Calculated properties

scalar-relativistic r2SCAN gives an isolated pair of neutral Ca and La atoms (lowest electronic state found, head-on collision, by centre-of-mass energy) (remark: not checked against measurements; r2SCAN's free La atom has a configuration that isn't the lowest in CCSD(T)) a turning-point distance for a collision energy of 1 eV of 2.272 Å, a turning-point distance for a collision energy of 3 eV of 2.053 Å, a turning-point distance for a collision energy of 10 eV of 1.767 Å, a turning-point distance for a collision energy of 30 eV of 1.471 Å and a turning-point distance for a collision energy of 100 eV of 1.142 Å.
scalar-relativistic PBE0 gives an isolated neutral H–Ba atom pair (lowest electronic state found, head-on collision, by centre-of-mass energy) (remark: not checked against measurements) a turning-point distance for a collision energy of 1000 eV of 0.2157 Å and a turning-point distance for a collision energy of 3000 eV of 0.115 Å.
scalar-relativistic MP2 predicts that an isolated neutral P–Zr atom pair (lowest electronic state found, head-on collision, by centre-of-mass energy) (remark: not checked against measurements) has a turning-point distance for a collision energy of 1 eV of 1.707 Å, a turning-point distance for a collision energy of 3 eV of 1.650 Å, a turning-point distance for a collision energy of 10 eV of 1.510 Å, a turning-point distance for a collision energy of 30 eV of 1.295 Å, a turning-point distance for a collision energy of 100 eV of 1.028 Å and a turning-point distance for a collision energy of 300 eV of 0.771 Å.
scalar-relativistic LDA gives an isolated neutral Sn–Au atom pair (lowest electronic state found, head-on collision, by centre-of-mass energy) (remark: not checked against measurements) a turning-point distance for a collision energy of 1 eV of 1.922 Å, a turning-point distance for a collision energy of 3 eV of 1.858 Å, a turning-point distance for a collision energy of 10 eV of 1.714 Å, a turning-point distance for a collision energy of 30 eV of 1.521 Å, a turning-point distance for a collision energy of 100 eV of 1.265 Å and a turning-point distance for a collision energy of 300 eV of 1.014 Å.
scalar-relativistic ωB97M-V gives an isolated neutral Cr–Pt atom pair (lowest electronic state found, head-on collision, by centre-of-mass energy) (remark: not checked against measurements; lacks spin-orbit coupling, which matters here) a turning-point distance for a collision energy of 1 eV of 1.781 Å, a turning-point distance for a collision energy of 3 eV of 1.691 Å, a turning-point distance for a collision energy of 10 eV of 1.522 Å, a turning-point distance for a collision energy of 30 eV of 1.315 Å and a turning-point distance for a collision energy of 100 eV of 1.074 Å.
scalar-relativistic r2SCAN gives an isolated neutral Se–Sn atom pair (lowest electronic state found, head-on collision, by centre-of-mass energy) (remark: not checked against measurements) a turning-point distance for a collision energy of 1 eV of 1.808 Å, a turning-point distance for a collision energy of 3 eV of 1.750 Å, a turning-point distance for a collision energy of 10 eV of 1.615 Å, a turning-point distance for a collision energy of 30 eV of 1.414 Å, a turning-point distance for a collision energy of 100 eV of 1.144 Å and a turning-point distance for a collision energy of 300 eV of 0.907 Å.
scalar-relativistic CCSD(T) gives an isolated neutral H–V atom pair (lowest electronic state found, head-on collision, by centre-of-mass energy) (remark: not checked against measurements) a turning-point distance for a collision energy of 1000 eV of 0.1444 Å and a turning-point distance for a collision energy of 3000 eV of 0.0697 Å.
scalar-relativistic r2SCAN gives an isolated neutral Sb–Lu atom pair (lowest electronic state found, head-on collision, by centre-of-mass energy) (remark: not checked against measurements) a turning-point distance for a collision energy of 1000 eV of 0.734 Å and a turning-point distance for a collision energy of 3000 eV of 0.541 Å.
scalar-relativistic r2SCAN gives an isolated pair of neutral Sc and Ni atoms (lowest electronic state found, head-on collision, by centre-of-mass energy) (remark: not checked against measurements) a turning-point distance for a collision energy of 1 eV of 1.494 Å, a turning-point distance for a collision energy of 3 eV of 1.428 Å, a turning-point distance for a collision energy of 10 eV of 1.294 Å, a turning-point distance for a collision energy of 30 eV of 1.123 Å, a turning-point distance for a collision energy of 100 eV of 0.899 Å and a turning-point distance for a collision energy of 300 eV of 0.697 Å.
scalar-relativistic CCSD(T) predicts that an isolated pair of neutral Na and Hf atoms (lowest electronic state found, head-on collision, by centre-of-mass energy) (remark: not checked against measurements) has a turning-point distance for a collision energy of 300 eV of 0.733 Å, a turning-point distance for a collision energy of 1000 eV of 0.522 Å and a turning-point distance for a collision energy of 3000 eV of 0.3585 Å.
scalar-relativistic CCSD(T) predicts that an isolated pair of neutral Rb and Re atoms (lowest electronic state found, head-on collision, by centre-of-mass energy) (remark: not checked against measurements; lacks spin-orbit coupling, which matters here) has a turning-point distance for a collision energy of 10 eV of 1.760 Å, a turning-point distance for a collision energy of 30 eV of 1.485 Å and a turning-point distance for a collision energy of 100 eV of 1.189 Å.
scalar-relativistic r2SCAN gives an isolated neutral As–Tl atom pair (lowest electronic state found, head-on collision, by centre-of-mass energy) (remark: not checked against measurements) a turning-point distance for a collision energy of 300 eV of 0.938 Å, a turning-point distance for a collision energy of 1000 eV of 0.695 Å and a turning-point distance for a collision energy of 3000 eV of 0.510 Å.
scalar-relativistic ωB97M-V gives an isolated neutral Cl–Sn atom pair (lowest electronic state found, head-on collision, by centre-of-mass energy) (remark: not checked against measurements) a turning-point distance for a collision energy of 1000 eV of 0.582 Å and a turning-point distance for a collision energy of 3000 eV of 0.3928 Å.
scalar-relativistic r2SCAN predicts that an isolated neutral N–Ni atom pair (lowest electronic state found, head-on collision, by centre-of-mass energy) (remark: not checked against measurements) has a turning-point distance for a collision energy of 1 eV of 1.248 Å, a turning-point distance for a collision energy of 3 eV of 1.194 Å, a turning-point distance for a collision energy of 10 eV of 1.077 Å, a turning-point distance for a collision energy of 30 eV of 0.915 Å, a turning-point distance for a collision energy of 100 eV of 0.709 Å and a turning-point distance for a collision energy of 300 eV of 0.538 Å.
scalar-relativistic ωB97M-V predicts that an isolated Li⁰–Li⁰ atom pair (lowest electronic state found, head-on collision, by centre-of-mass energy) (remark: not checked against measurements) has a turning-point distance for a collision energy of 1 eV of 1.600 Å, a turning-point distance for a collision energy of 3 eV of 1.288 Å, a turning-point distance for a collision energy of 10 eV of 0.854 Å, a turning-point distance for a collision energy of 30 eV of 0.592 Å, a turning-point distance for a collision energy of 100 eV of 0.3649 Å and a turning-point distance for a collision energy of 300 eV of 0.1959 Å.
scalar-relativistic PBE0 gives an isolated neutral Y–Pb atom pair (lowest electronic state found, head-on collision, by centre-of-mass energy) (remark: not checked against measurements; lacks spin-orbit coupling, which matters here) a turning-point distance for a collision energy of 1 eV of 2.213 Å, a turning-point distance for a collision energy of 3 eV of 2.078 Å, a turning-point distance for a collision energy of 10 eV of 1.845 Å, a turning-point distance for a collision energy of 30 eV of 1.577 Å and a turning-point distance for a collision energy of 100 eV of 1.260 Å.